DFT results

When neutral antisite Cu on the Sn sublattice (site 1 of 3) in Au2Cu3InSn6 (No. 164) (36 atoms per supercell) is calculated with r²SCAN+SOC, the average DOS within approximately ±0.4 eV of the Fermi level is 0.365 states/eV per atom.

We ran r2SCAN on In5AlAs2Sb4 (Pmm2) and found that its average DOS within approximately ±0.4 eV of the Fermi level is 0.400 states/eV per atom.

When W incorporated on the Ge sublattice in Ti4Co7Ge6 (No. 229) (1 out of 12) is calculated with optPBE-vdW, the average DOS within approximately ±0.4 eV of the Fermi level is 0.669 states/eV per atom.

When Se incorporated on the Bi sublattice (site 2 of 2) in BaBiO3 (No. 2) (1 out of 6) is calculated with OFR2, the average DOS within approximately ±0.4 eV of the Fermi level is 0.103 states/eV per atom.